DFT results

Ag3GeO4 (P-43n) by r²SCAN → volumetric mass density 6.97 g/cm3, formation energy ΔEcp relative to the most competing phases 22 meV/atom, cohesive energy (E_coh) 3.72 eV atom⁻¹, DOS(EF) 0.33 per eV per atom
Cu₃LiO₈P₄Y₈ (P6₃mc) by r²SCAN → shear modulus 66 GPa, E-modulus 169 GPa
C₈Pb₅Zr₁₂ (P6₃/mmc) by GGA-PBEsol → E_f -0.79 eV atom⁻¹
HfGeO4 (I41md) by r²SCAN → ε_inf 4.37, lowest optical phonon frequency at Γ 69 1/cm, ω_max(Γ) with LO–TO splitting 846 1/cm
Ag7Al2 (P-3m1) by r²SCAN → volumetric mass density 8.85 g/cm3, cohesive energy (E_coh) 3.04 eV atom⁻¹, DOS(EF) 0.267 per eV per atom
GeH₂Si₄ (P-3m1) by r²SCAN+D4 → volumetric mass density 2.47 g/cm3, formation energy ΔEcp relative to the most competing phases 42 meV/atom
Co3GeSi2 (P6/mmm), interstitial H by r²SCAN (remark: in a cell of 12 atoms) → binding energy of an extra hydrogen atom to the host lattice 0.04 eV, effective volume of one added hydrogen atom 1.6 Å³
LiRa2PO2N2 (Cmc21) by r²SCAN+rVV10 → volume per atom 15.6 Å³/atom